Simulation summary

r2SCAN gives PtCuLa4Ba2O10 (Cmmm, No. 65) (remark: the magnetic order is undecided) a largest atomic magnetic moment of 0.61 μ_B, a Js of 0.04 T and an energy by which FM order is favored over the best competing order of 0.0 meV per magnetic atom.

r2SCAN predicts that RhY3 (Pnma, No. 62) (spin polarization neglected) has a formation energy per atom of -0.5 eV/atom.

r2SCAN predicts that VReO4 (C2/m) has a largest atomic magnetic moment of 1.17 μ_B, a Js of 0.00 T, an absolute DOS spin polarization at EF of 0.00 % and an energy by which FM order is favored over the best competing order of -53 meV per magnetic atom.

r2SCAN gives ULu2O6 (Immm, No. 71) a D_calc of 10.49 g/cc, an energy relative to the most stable decomposition products of -51 meV/atom and a cohesive energy Ec of 7.16 eV/atom.